Computed values

AlN, Mo substituting for Al, charge +2, spin 1/2, about Cs symmetry, nucleus: N with 1 Mo at 1.88 Å and 3 Al at 1.95 to 2.01 Å, 1.88 Å from the atom with the most spin
functional: r2SCAN on HSE06 geometries
CQ(¹⁴N): 0.53 MHz
N↑ − N↓ in the atom's Voronoi cell: 0.017 electrons

GaN, complex formed by Mn substituting for Ga and interstitial N, charge -1, spin 2, about Cs symmetry, nucleus: N with 1 N at 1.41 Å, 2 Ga at 1.85 to 2.02 Å and 1 Mn at 1.92 Å, part of the defect, 1.92 Å from the atom with the most spin, mean of 2 alike
functional: r2SCAN on HSE06 geometries
CQ(¹⁴N): 3.64 MHz
N↑ − N↓ in the atom's Voronoi cell: -0.074 electrons

hexagonal BN, complex formed by C substituting for B and a vacancy on the B sublattice, at the measured lattice, charge 0, spin 1, about Cs symmetry, nucleus: N with 3 B at 1.44 to 1.46 Å, 2.39 Å from the atom with the most spin
functional: r2SCAN on HSE06 geometries
remark: not fully relaxed; the sign means little, as η is near 1
CQ(¹⁴N): 0.32 MHz

beta-Si3N4, Ir interstitial, charge 0, spin 1/2, about C1 symmetry, nucleus: N with 3 Si at 1.73 to 1.74 Å, 3.18 Å from the atom with the most spin
functional: r2SCAN on HSE06 geometries
CQ(¹⁴N): -2.30 MHz
N↑ − N↓ in the atom's Voronoi cell: 0.014 electrons